Computed values

1. ZrV(PO4)2 in No. 12: r²SCAN+U 2p orbital population per O atom (occupied states) 5.0, centroid of the occupied O 2p PDOS (E_VBM = 0) -5.70 eV
2. Sc6Zn5Ga in No. 65: DFT-r2SCAN 3d orbital population per Sc atom (occupied states) 2.1, occupied Sc 3d band centre relative to E_F -1.63 eV, 3d orbital population per Zn atom (occupied states) 9.9, occupied Zn 3d band centre relative to E_F -7.28 eV, 4s orbital population per Ga atom (occupied states) 1.3, occupied Ga 4s band centre relative to E_F -6.58 eV
3. ZrTiZnIn in P4mm: DFT-r2SCAN 5s orbital population per In atom (occupied states) 1.1, occupied In 5s band centre relative to E_F -6.20 eV, 5p orbital population per In atom (occupied states) 2.4, occupied In 5p band centre relative to E_F -3.00 eV
4. Ba3Ag2Te4 in No. 12: r²SCAN+rVV10 5p orbital population per Te atom (occupied states) 5.3, centroid of the occupied Te 5p PDOS (E_VBM = 0) -1.66 eV
5. Ca11Au4In9 in No. 65: DFT-r2SCAN 5d orbital population per Au atom (occupied states) 9.8, occupied Au 5d band centre relative to E_F -4.81 eV, 5s orbital population per In atom (occupied states) 1.5, occupied In 5s band centre relative to E_F -5.26 eV, 5p orbital population per In atom (occupied states) 2.8, occupied In 5p band centre relative to E_F -1.70 eV
6. MgCuSn in No. 189: DFT-r2SCAN 3d orbital population per Cu atom (occupied states) 9.8, occupied Cu 3d band centre relative to E_F -3.49 eV, 5s orbital population per Sn atom (occupied states) 1.7, occupied Sn 5s band centre relative to E_F -7.56 eV, 5p orbital population per Sn atom (occupied states) 3.5, occupied Sn 5p band centre relative to E_F -3.29 eV
7. YCoAl5 in No. 123: DFT-r2SCAN 4d orbital population per Y atom (occupied states) 2.7, occupied Y 4d band centre relative to E_F -2.58 eV, 3d orbital population per Co atom (occupied states) 8.1, occupied Co 3d band centre relative to E_F -1.92 eV, 3p orbital population per Al atom (occupied states) 2.1, occupied Al 3p band centre relative to E_F -3.39 eV
8. Rh4Cu5 in No. 139: DFT-r2SCAN 4d orbital population per Rh atom (occupied states) 8.4, occupied Rh 4d band centre relative to E_F -2.71 eV, 3d orbital population per Cu atom (occupied states) 9.7, occupied Cu 3d band centre relative to E_F -2.74 eV
9. C6H4N10S2Zn in No. 15: r²SCAN+rVV10 1s orbital population per H atom (occupied states) 0.7, centroid of the occupied H 1s PDOS (E_VBM = 0) -7.79 eV, 3p orbital population per S atom (occupied states) 4.3, centroid of the occupied S 3p PDOS (E_VBM = 0) -1.63 eV
10. Ba2NiAsN in No. 123: DFT-r2SCAN 5p orbital population per Ba atom (occupied states) 6.0, occupied Ba 5p band centre relative to E_F -13.46 eV, 3d orbital population per Ni atom (occupied states) 8.6, occupied Ni 3d band centre relative to E_F -2.14 eV, 4s orbital population per As atom (occupied states) 1.8, occupied As 4s band centre relative to E_F -9.49 eV
11. Hg4MnTe5 in No. 82: r²SCAN+rVV10 5d orbital population per Hg atom (occupied states) 10, centroid of the occupied Hg 5d PDOS (E_VBM = 0) -6.92 eV, 3d orbital population per Mn atom (occupied states) 5.4, centroid of the occupied Mn 3d PDOS (E_VBM = 0) -3.16 eV, 5s orbital population per Te atom (occupied states) 1.9, centroid of the occupied Te 5s PDOS (E_VBM = 0) -11.21 eV
12. V4SiC2 in No. 63: DFT-r2SCAN 3d orbital population per V atom (occupied states) 3.9, occupied V 3d band centre relative to E_F -2.74 eV, 3p orbital population per Si atom (occupied states) 3.0, occupied Si 3p band centre relative to E_F -3.91 eV, 2p orbital population per C atom (occupied states) 3.3, occupied C 2p band centre relative to E_F -4.51 eV
13. Ba6Pd2Ag in P-31m: DFT-r2SCAN 5p orbital population per Ba atom (occupied states) 6.0, occupied Ba 5p band centre relative to E_F -14.43 eV, 4d orbital population per Pd atom (occupied states) 9.7, occupied Pd 4d band centre relative to E_F -2.94 eV, 4d orbital population per Ag atom (occupied states) 9.9, occupied Ag 4d band centre relative to E_F -5.00 eV
14. CeAl2CmO6 in No. 44: r²SCAN+U Cm 6d orbital occupancy per atom 1.1, occupied Cm 6d band center relative to the VBM -5.08 eV, Cm 5f orbital occupancy per atom 7.1, occupied Cm 5f band center relative to the VBM -2.97 eV, 2p orbital population per O atom (occupied states) 5.0, centroid of the occupied O 2p PDOS (E_VBM = 0) -4.66 eV
15. Ca2InSn5 in No. 55: DFT-r2SCAN 5p orbital population per Sn atom (occupied states) 2.7, occupied Sn 5p band centre relative to E_F -2.70 eV
16. Ag3OsCl8 in C222: r²SCAN+rVV10 4d orbital population per Ag atom (occupied states) 9.8, centroid of the occupied Ag 4d PDOS (E_VBM = 0) -2.59 eV, 5d orbital population per Os atom (occupied states) 6.0, centroid of the occupied Os 5d PDOS (E_VBM = 0) -3.97 eV, 3p orbital population per Cl atom (occupied states) 5.4, centroid of the occupied Cl 3p PDOS (E_VBM = 0) -3.41 eV